WC gives Mo<sub>2</sub>V<sub>3</sub>Co intermetallic (No. 166) a near-Fermi-level density of states (DOS, window half-width ≈ 0.4 eV) of 1.301 states/eV per atom.
PET-OMat-S (machine-learned potential) predicts that Si substituting for Ge in Mg2Co2Ge (C2/m) (1 in 6) has a substitution energy of -0.48 eV.
r2SCAN+D3(BJ) gives the point defect Te<sub>Pd</sub><sup>0</sup> (site 3 of 3) in Ti<sub>2</sub>Pd<sub>3</sub>Te<sub>8</sub>Se<sub>2</sub> (No. 156) (periodic cell with 45 atoms) a near-Fermi-level density of states (DOS, window half-width ≈ 0.4 eV) of 0.517 states/eV per atom.
SOGGA predicts that a (110)-oriented surface of Sc<sub>3</sub>Ru<sub>2</sub>Al intermetallic (No. 123) (4.6 Å thick film) has a calculated band gap of 0.00 eV.
PBEsol predicts that a (100)-oriented surface of Cs<sub>2</sub>MoOF<sub>5</sub> (No. 107) (9.7 Å thick film) has a largest single-site spin moment (m<sub>max</sub>) of 0.504 μ_B.
r²SCAN gives the point defect In<sub>Sc</sub> in scandium tin telluride ScSnTe (No. 129) (substituted fraction x = 1/8) a near-Fermi-level density of states (DOS, window half-width ≈ 0.4 eV) of 0.478 states/eV per atom.
r²SCAN gives a (10-10)-oriented surface of ScCuIn intermetallic (No. 189) (6.3 Å thick film) a work function of 3.83 eV.
PBEsol predicts that the point defect Hf<sub>Mo</sub> in wolframite-type MgMoO<sub>4</sub> (No. 13) (substituted fraction x = 1/4) has a substitution energy of 0.80 eV.